Computed values

* Sn₃TiTeSe₇ in Cm, monoclinic: r²SCAN+D3(BJ) enthalpy of formation -0.6 eV atom⁻¹
* LiVSe₂ in P3̄m1, trigonal, pressure: 4 GPa: DFT-PBEsol density of states within about 0.2 eV of the Fermi energy 0.994 states/eV per atom, average Fermi velocity 1.278 10⁵ m/s, degree of spin polarisation around EF 90.86 %, single-crystal elastic constant C11 78.28 GPa, single-crystal elastic constant C12 83.21 GPa, single-crystal elastic constant C13 48.18 GPa